Computed values

When the half-Heusler YNiSb(100)/trigonal ZrSe2(0001) interface is calculated with r2SCAN+rVV10 with HSE06 band edges, the VBO (film − the substrate) is 0.52 eV and the CBO (film − the substrate) is 0.08 eV.
We ran r2SCAN+rVV10 with HSE06 band edges on the rhombohedral Ba3As2O8(0001)/rhombohedral MoS2(0001) interface and found that its VBO (film − the substrate) is -0.07 eV and its CBO (film − the substrate) is 4.79 eV.
When the trigonal Pr2O3(0001)/tetragonal HgCdTe2(001) [zincblende (100)] interface is calculated with r2SCAN+rVV10 with HSE06 band edges (remark: 4f levels left out), the VBO (film − the substrate) is -1.98 eV and the CBO (film − the substrate) is 2.78 eV.
We ran r2SCAN+rVV10 with HSE06 band edges on Pnma Ca2Si(011) on Ia-3 Y2O3(110) and found that its VBO (film − the substrate) is 4.58 eV and its CBO (film − the substrate) is -0.42 eV.
When I4/mmm Sr2ZnN2(001) on P4/nmm WO3(001) is calculated with r2SCAN+rVV10, the work of separation per unit area is 1.11 J m-2, the shortest interfacial contact distance is 2.54 Å and the interfacial dipole is -4.68 eV.
When the PbSnO3–SrZrxSn1−xO3 (x = 0.75) heterointerface grown on PbSnO3(001) is calculated with a dielectric-dependent hybrid with spin–orbit coupling (remark: this method failed a lab check: barrier for electrons), the CBO (second layer − the first layer) is 2.175 eV.
When a Tl contact to GaSb(001) is calculated with r2SCAN with HSE06 band edges (remark: this method failed a lab check: a barrier's change between two contacts on one III–V crystal; this method failed a lab check: a barrier's change between two nitrides or other such compounds on Si or Ge), the n-type Schottky barrier height is 0.51 eV and the p-type Schottky barrier height is 0.03 eV.
We ran r2SCAN+rVV10 with HSE06 band edges on F-43m ZnTe(110) on I-42d CuInSe2(110) (remark: this method missed its lab check) and found that its CBO (film − the substrate) is 1.36 eV.
When F-43m AlAs(110) on Fd-3m Ge(110) is calculated with r2SCAN+rVV10 with HSE06 band edges, the VBO (film − the substrate) is -1.29 eV and the CBO (film − the substrate) is 0.02 eV. Measurements on the interface of Ge with AlAs find a valence band offset of 0.95 eV (in size, photoemission) and a conduction band offset of 0.55 eV (AlAs's edge is the higher, 300 K).
When the cubic GaP(110)/tetragonal BaSrTi2O6(100) [perovskite (110)] interface is calculated with r2SCAN+rVV10 with HSE06 band edges, the VBO (film − the substrate) is 1.37 eV and the CBO (film − the substrate) is 0.28 eV.
We ran r2SCAN on a ScB12 contact to InAs(001) and found that its interface energy per unit area is 1.57 J m-2.
When the trigonal Se(10-10)/orthorhombic Cu2CdGeS4(110) interface is calculated with r2SCAN+rVV10 with HSE06 band edges, the VBO (film − the substrate) is -0.27 eV and the CBO (film − the substrate) is -0.39 eV.
When cubic HfO2(111) on monoclinic BeP2(11-1) is calculated with r2SCAN+rVV10, the work of separation per unit area is 1.37 J m-2, the shortest interfacial contact distance is 1.59 Å and the interfacial dipole is -0.76 eV.
We ran r2SCAN on a HfW2 contact to Cd2SeTe(001) and found that its interface energy per unit area is 0.84 J m-2.
When a-Si0.7Zr0.3O2 on top of Ge is calculated with r2SCAN with hybrid band edges (remark: a learned potential made the glass; this method failed its lab check), the conduction-edge offset (insulator minus the semiconductor) is 3.695 eV and the valence-edge offset (barrier for holes from the semiconductor into the insulator) is 3.878 eV.
We ran r2SCAN on a VH2 contact to GaAs(001) and found that its interface energy per unit area is 1.23 J m-2.